DFT results

Compound, Space group, System, Functional, Remark, Result
Si2N2O, Cmc21, "F on O's site next to P on Si's site, charge 0, C1 symmetry", HSE06 at r2SCAN's lattice, -, bond length r(F–Si) in the defect centre 1.582 Å
monoclinic HfO2 with a fluorinated (001) face carrying bridging fluorine at an areal density of 7.6 nm⁻², -, "F atom (bonded to Si; one of 2 alike) of intact adsorbed SiF4, surface coverage 0.95 nm⁻²", r2SCAN+rVV10, "one of several forms of this termination; the surface is metastable, as it has a lower form; at best metastable, as a reacted form is lower", F–Si bond length 1.57 Å; z − z(top heavy atom of the adsorbate-free surface) 2.1 Å